Simulation summary

single ruthenium solute atom on a substitutional site 1.5 Å below the (100) surface of tungsten
functional: BEEF-vdW on rescaled rev-vdW-DF2 geometries
remark: the same calculation in rev-vdW-DF2 missed its lab check on pure metals
energy to replace one tungsten atom with ruthenium using the elemental solids as reservoirs: 0.59 eV
energy change on moving the impurity to this site from an equivalent site 4.6 Å below the surface: 0.01 eV